First-principles data

monoclinic CoCu₂ (space group C2/m, No. 12), (1 0 0) face, 18.4 Å thin film / r2SCAN (remark: doubtful: it includes the strain energy of another functional's geometry) / surface energy γ 1.97 J/m2
trigonal AsIn₃PSb (space group P3m1, No. 156), (112̄0) face, 8.9 Å thin film / PET-MAD-S 1.6+D3(BJ) (machine-learned potential) / surface energy γ 0.63 J/m2